DFT results

Mo2FeRbO8 [P-3m1] | r2SCAN+D4 (remark: with HSE06's ε∞) | highest zone-center phonon frequency with LO-TO splitting: 978 1/cm
wurtzite ZnO [P63mc] | r2SCAN+D3 | highest zone-center phonon frequency with LO-TO splitting: 574 1/cm; vs experiment: zone-centre LO phonon = 574 cm⁻¹ (wurtzite, A1, bulk, Raman)